Computed values

According to DD-PBE0, a single Cl-for-O substitution in an amorphous InGaZnO4 model obtained by cooling at 270 K ps⁻¹ (O site, d(O–Ga) = 1.90, 2.04 Å and d(O–In) = 2.12, 2.30 Å in the pristine structure) (remark: a learned potential made the glass; not checked against measurements; one site in one model; includes a lasting rearrangement of the glass) has a reaction energy of filling the O vacancy (negative if favourable) (from ½Cl2, charge 0 when empty and +1 when filled, Fermi level at the conduction band minimum) of -1.29 eV and a reaction energy of filling the O vacancy (negative if favourable) (from ½Cl2, charge +2 when empty and +1 when filled, Fermi level at the conduction band minimum) of -0.86 eV.